Computed values

According to optB86b-vdW on r2SCAN geometries, Au migration by the vacancy mechanism in MoC (P-6m2) (on Mo's site, paired with a vacancy of Mo) (remark: not checked against measurements; activation energies built on it missed their lab check) has an in-plane migration barrier, (001) plane of 3.62 eV, an upper limit on the migration energy for diffusion in all three dimensions of 4.03 eV and a highest saddle-point energy for solute jumps, relative to the most stable solute–vacancy pair of 2.99 eV.

According to PBEsol on HSE06 geometries, zinc at the aluminum position neighboring zinc at the aluminum position in α-Al2O3 (R-3c, rhombohedral) (charge 0, spin 1, about Ci symmetry, nucleus: O with 4 Al at 1.87 to 2.01 Å, 2.59 Å from the atom with the most spin, mean of 2 alike) (remark: HSE06, which gave the structure, may spread the hole too far) has a ¹⁷O isotropic hyperfine coupling constant of -2.68 MHz, a ¹⁷O anisotropic HFCC A_aniso (A∥ = A_iso + 2A_aniso) of -5.21 MHz, a ¹⁷O quadrupole coupling constant of 1.43 MHz and a Voronoi atomic spin population ρ of 0.064 electrons.

According to r2SCAN, calcium diffusing by the vacancy mechanism in Mo3Si (Pm-3n, cubic) (on Mo's site, paired with a vacancy of Mo) (remark: not checked against measurements) has an Eb(solute–vacancy), with Eb > 0 for attraction of 1.62 eV.

According to rev-vdW-DF2, the band of the wag of H bonded to Ru and Si (the lower in wavenumber of 2 such; one mode per cell) at the reacting site before the step SiH3* → SiH2* + H* (earlier: SiH4 dissociates at its bond to H) on pristine Ru(0001) (1.0 nm² cell) (remark: such values missed their lab check in r2SCAN+rVV10; other bonds also changed, which the equation doesn't show) has a harmonic frequency of 328 cm⁻¹.

According to r2SCAN, an O atom (bonded to 1 Ga and 3 Zn; 3.91 Å from the defect) at interstitial H (charge +1; as a hydroxyl; nearest metals Ga at 2.4 Å, Ga at 2.5 Å, Zn at 2.8 Å, In at 3.4 Å and Zn at 3.5 Å) in amorphous In-Ga-Zn oxide (In:Ga:Zn = 1:3:6) (remark: not checked against measurements; a learned potential made the glass; without the cell's charged background, about 0.2 eV higher per unit of positive charge; with the core hole its sign may differ) has an initial-state O 1s core-level binding energy shift relative to the O average in the defect-free film of 0.64 eV and an initial-state contribution to the O 1s binding energy shift, referenced to the same atom with no defect present of 0.25 eV.

According to ωB97X-D3(BJ), the transition state of the gas-phase silylation MoH2Cp2 + SiHCl3 → MoH(SiCl3)Cp2 + H2 (singlet path) has an interatomic distance of the nascent H-H bond of 0.77 Å and a Mayer bond order (MBO) of the H–H bond being formed of 0.86.

According to r2SCAN+rVV10//rev-vdW-DF2, Al(CH3)Cl2(ads) → AlCl2(ads) + CH3(ads) on Rh(100) (remark: the same calculation in rev-vdW-DF2 missed its lab check; the saddle is mainly another motion than the bond's breaking) has an Ea from the adsorbed reactant of 0.01 eV and an apparent activation energy relative to the gas-phase reactant of -2.73 eV.

At the r2SCAN on HSE06 geometries level, the copper interstitial neighboring tin at the silicon position in low quartz (SiO2) (charge +2, spin 1/2, about C1 symmetry, nucleus: O with 1 Si at 1.67 Å, 1 Sn at 1.97 Å and 1 Cu at 2.09 Å, 2.09 Å from the atom with the most spin) shows a ¹⁷O quadrupole coupling constant of 5.41 MHz and a Voronoi atomic spin population ρ of 0.057 electrons.

According to r2SCAN, GaSb (space group F-43m) doped with 5.5×10²⁰ cm⁻³ Cd occupying 3.12% of the Ga sublattice (periodic array of neutral dopants, at the undoped r2SCAN+rVV10 lattice, no spin-orbit coupling) (remark: not checked against measurements) has a Fermi level penetration into the valence band (rigid bands of the pure host, same hole density) of 0.254 eV and a Fermi-level density of states N(EF) for the same number of holes in rigid host bands of 3.4e+21 per eV per cm³.

According to PBEsol, TiAl (P4/mmm, tetragonal) (L10 structure, in biaxial tension in (110), equal strains in the plane, free along its normal) (remark: past the first instability in r2SCAN) has a mean in-plane Cauchy stress at a biaxial strain of 18% of 21.8 GPa, a mean in-plane Cauchy stress at a biaxial strain of 20% of 22.2 GPa, a mean in-plane Cauchy stress at a biaxial strain of 22% of 22.4 GPa, a mean in-plane Cauchy stress at a biaxial strain of 24% of 22.3 GPa, a mean in-plane Cauchy stress at a biaxial strain of 26% of 22.1 GPa and a mean in-plane Cauchy stress at a biaxial strain of 28% of 21.7 GPa.

According to HSE06, As_Ga near the Al2O3/In0.5Ga0.5As(001) interface with As termination of the In0.5Ga0.5As (2.3 Å into the In0.5Ga0.5As from interface 1, the upper As-terminated (001) face of In0.5Ga0.5As against Al2O3) (remark: one site in one model; this method missed its lab check) has an Et − Ev (+2/+1), In0.5Ga0.5As of 0.01 eV and an Et − Ev (+1/0), In0.5Ga0.5As of 0.21 eV.

According to rev-vdW-DF2, an ordered monolayer of the alkyne C10H18 (R-C≡CH → RCC* + ½ H2, R = octyl) on clean platinum (111) surface (4.28 molecules per nm², 2 per cell) (remark: this kind of calculation missed its lab check) has a SAM thickness (uncoated surface's top atom to molecules' top atom, H atoms excluded) of 9.8 Å.